Simulation summary

Within HSE, CuInCl4 (I-4) (remark: doubtful: it relaxed to a cell whose proportions differ from the given one's by over 8%) is found to have a calculated E_gap of 3.10 eV. tetragonal Ta2TiZrSi2 (P4mm) was studied in r²SCAN, where its ρ equals 8.878 g/cm3, its mean nearest-neighbour distance equals 2.698 Å, its mean nearest-neighbour (NN) distance of zirconium for a coordination number of 5 equals 2.754 Å and its mean nearest-neighbour (NN) distance of titanium for a coordination number of 5 equals 2.754 Å. Within HISS, hexagonal SnSc2 (P6_3/mmc) (remark: without LO-TO splitting) is found to have an ω_max(Γ) of 253 cm-1. Within r²SCAN, tetragonal Y2Mg (P4/mmm) is found to have an electrical resistivity at 300 K of 113.5 μΩ cm. Within DFT-LDA, monoclinic Ga2In2P2SbAs (P2) is found to have a formation enthalpy of -0.19 eV atom⁻¹. Within r2SCAN+D3(BJ)-ATM, monoclinic BiLaRb2Se4 (P2/m) (remark: doubtful) is found to have an average electron effective mass of 0.35 m_0. tetragonal Cd2RuZr3 (P4/mmm) was studied in r²SCAN, where its lowest q = 0 optical phonon frequency ν_opt (minus sign if imaginary) equals 63.55 cm-1. orthorhombic Ga5Ni2La (Immm) was studied in GGA-PBEsol, where its density of states N(E) averaged over approximately EF ± 0.4 eV equals 0.351 states/eV per atom, its Hill-averaged shear modulus GH equals 55.15 GPa, its aggregate Young's modulus Y (VRH) equals 140.2 GPa, its ω_max(Γ) of the simulation cell equals 322.9 cm-1, its Hill-averaged Poisson ratio equals 0.271 and its polycrystalline P-wave velocity equals 4.802 km s⁻¹. orthorhombic CuYBaSe3 (Cmcm) was studied in optB88-vdW (remark: doubtful: it includes the strain energy of another functional's geometry), where its formation enthalpy equals -1.69 eV atom⁻¹. AuF3 (P6322) was studied in WC (remark: without LO-TO splitting), where its ω_max(Γ) equals 488 cm-1. Within DFT-LDA, RuIr3Ga4 (Im-3m) is found to have a polycrystalline P-wave velocity of 5.182 km s⁻¹, a transverse elastic wave velocity in the polycrystal of 2.610 km s⁻¹ and an elastic-constant Debye temperature TD of 367.2 K. triclinic In2ZnSSe3 (P1) was studied in HSE, where its length of lattice vector a equals 5.714 Å, its unit cell dimension b equals 5.715 Å, its lattice constant c equals 7.020 Å, its ρ equals 4.964 g/cm3, its mean nearest-neighbour distance equals 2.453 Å and its mean nearest-neighbour (NN) distance of indium for a coordination number of 4 equals 2.571 Å. Within GGA-PBEsol, triclinic FeN4 (P-1) (-1% isotropic strain within the (001) plane) is found to have a density of states N(E) averaged over approximately EF ± 0.2 eV of 0.330 states/eV per atom, a spin polarization around the Fermi energy of -45.36 %, a largest atomic spin magnetic moment of 0.122 Bohr magnetons, a strain energy Es of 3.027 meV per atom and a mean in-plane stress σ∥ (positive = tensile) of -6.789 GPa. monoclinic Sb4O2S2TeSe (Cm) (ε_[010] = -1%, uniaxial) was studied in rVV10, where its lowest q = 0 optical phonon frequency ν_opt (minus sign if imaginary) equals 32.83 cm-1. rhombohedral MgLiH3 (R3c) (applied [11-20]–[1-100] shear of +0.75%) was studied in r²SCAN (remark: without LO-TO splitting), where its ω_max(Γ) equals 1430 cm-1. Pt2Se3Te (P3m1) (-2% uniaxial strain along [1-100]) was studied in HSE06+D3(BJ), where its V/N equals 19.9 Å³/atom.